Simulation summary

## a single B adatom on Ni(111)
RPBE results
distance to the nearest Ni atom (at its lowest site): 1.87 Å
height above the clean surface's outermost atom (at its lowest site): 1.13 Å
Bader charge (at its lowest site): 0.03 e
magnitude of its Hirshfeld spin moment (at its lowest site): 0.03 μB
energy in the hcp hollow less that in the fcc hollow: -0.089 eV